gas-phase reaction WOCl4 + HBr → WOBrCl3 + HCl by ωB97M-V//ωB97X-D3(BJ) (remark: this method missed its lab check on activation energies) -> activation enthalpy at 298 K relative to the separated reactants on the singlet surface 40.8 kJ mol⁻¹
gas-phase reaction SiH2I2 + HBr → SiH2BrI + HI by PBE0-D3(BJ)//ωB97X-D3(BJ) (remark: the same calculation in ωB97M-V missed its lab check on activation energies) -> activation enthalpy at 298 K relative to the separated reactants on the singlet surface 125.9 kJ mol⁻¹
gas-phase reaction VOCl3 + CH3CH(CH3)OH → VO(CH3CH(CH3)O)Cl2 + HCl by ωB97M-V//ωB97X-D3(BJ) (remark: this method missed its lab check on activation energies) -> activation enthalpy at 298 K relative to the separated reactants on the singlet surface 28.1 kJ mol⁻¹
protonolysis channel of the gas-phase HfF4 + CH3C(O)OH reaction leading to Hf(CH3C(O)O)F3 + HF by r2SCAN-D4//ωB97X-D3(BJ) (remark: the same calculation in ωB97M-V missed its lab check on activation energies; the saddle lies below the separated products) -> activation enthalpy at 298 K relative to the separated reactants on the singlet surface -35.6 kJ mol⁻¹
homogeneous gas reaction in which MoH3Cl and SiH4 swap ligands to yield MoH4 and SiH3Cl by PBE0-D3(BJ)//ωB97X-D3(BJ) (remark: not checked against measurements; the saddle lies below the separated products) -> activation enthalpy ΔH‡ at 298 K for the triplet pathway from isolated reactants 52.6 kJ mol⁻¹
gas-phase reaction GeH4 + (CH3)2NNH2 → GeH3NHN(CH3)2 + H2 by PBE0-D3(BJ)//ωB97X-D3(BJ) (remark: the same calculation in ωB97M-V missed its lab check on activation energies) -> activation enthalpy at 298 K relative to the separated reactants on the singlet surface 188.0 kJ mol⁻¹
gas-phase addition of HI to MoOCl3 to form Mo(OH)Cl3I by r2SCAN-D4//ωB97X-D3(BJ) (remark: not checked against measurements) -> Δ‡H at 298 K (doublet PES, referenced to separated reactants) 31.7 kJ mol⁻¹
vapor-phase conversion of ReCl5 and CH3 into ReCl4 and CH3Cl by an abstraction mechanism by PBE0-D3(BJ)//ωB97X-D3(BJ) (remark: the same calculation in ωB97M-V missed its lab check on activation energies; strong spin-orbit coupling is left out) -> enthalpic barrier on the quartet potential energy surface at 298 K with respect to infinitely separated reactants -4.9 kJ mol⁻¹
gas-phase oxidative addition CuCp + HCl → CuHCpCl by CCSD(T)//ωB97X-D3(BJ) (remark: the same calculation in ωB97M-V missed its lab check on activation energies; a large T1 diagnostic; its basis overbinds saddles with such heavy atoms, so the barrier is probably too low) -> activation enthalpy ΔH‡ at 298 K for the triplet pathway from isolated reactants 167.6 kJ mol⁻¹
vapor-phase conversion of IrH(PF3)4 and CH3 into Ir(PF3)4 and CH4 by an abstraction mechanism by ωB97M-V//ωB97X-D3(BJ) (remark: this method missed its lab check on activation energies; strong spin-orbit coupling is left out) -> Δ‡H at 298 K (doublet PES, referenced to separated reactants) -0.2 kJ mol⁻¹
gas-phase reaction Ga(C2H5)(NH2)2 + NH3 → Ga(NH2)3 + C2H6 by CCSD(T)//ωB97X-D3(BJ) (remark: the same calculation in ωB97M-V missed its lab check on activation energies; its basis overbinds saddles with such heavy atoms, so the barrier is probably too low) -> activation enthalpy at 298 K relative to the separated reactants on the singlet surface 107.7 kJ mol⁻¹
gas-phase protolysis Ni(CH2CHCH2)Cp + CH3CH(CH3)OH → Ni(CH3CH(CH3)O)Cp + CH3CHCH2 by r2SCAN-D4//ωB97X-D3(BJ) (remark: the same calculation in ωB97M-V missed its lab check on activation energies; spin-contaminated) -> activation enthalpy at 298 K relative to the separated reactants on the singlet surface 55.8 kJ mol⁻¹
gas-phase reaction SiCl(CH3)2(OCH3) + CH3OH → SiCl(CH3)(OCH3)2 + CH4 by r2SCAN-D4//ωB97X-D3(BJ) (remark: the same calculation in ωB97M-V missed its lab check on activation energies) -> activation enthalpy at 298 K relative to the separated reactants on the singlet surface 141.0 kJ mol⁻¹
homogeneous gas reaction in which InH2(CH3) and SiH4 swap ligands to yield InH3 and SiH3CH3 by ωB97M-V//ωB97X-D3(BJ) (remark: not checked against measurements) -> activation enthalpy at 298 K relative to the separated reactants on the singlet surface 125.4 kJ mol⁻¹
the gas-phase protolysis CrO2Cl2 + CH3OH → CrO2(CH3O)Cl + HCl by r2SCAN-D4//ωB97X-D3(BJ) (remark: the same calculation in ωB97M-V missed its lab check on activation energies) -> activation enthalpy at 298 K relative to the separated reactants on the singlet surface 40.5 kJ mol⁻¹
vapor-phase conversion of Ta(CH3)3Cl2 and CH3 into Ta(CH3)3Cl and CH3Cl by an abstraction mechanism by PW6B95-D3(BJ)//ωB97X-D3(BJ) (remark: the same calculation in ωB97M-V missed its lab check on activation energies; the saddle lies below the separated products; strong spin-orbit coupling is left out) -> Δ‡H at 298 K (doublet PES, referenced to separated reactants) 68.7 kJ mol⁻¹